Formula  Symmetry  Case  Method  Remark  Maximum dynamically screened moment of a d shell in the paramagnetic state [μ_B]  Instantaneous d-shell moment (maximum over sites) [μ_B]
InRh2Mg  Fm-3m, no. 225  -  PBEsol+DMFT  -  0.055  1.085
MnSe (manganese monoselenide)  R-3m, no. 166  As_Se center (site 1 of 2), 1 in every 12 substituted  PBEsol+DMFT  not the ground state  4.163  4.238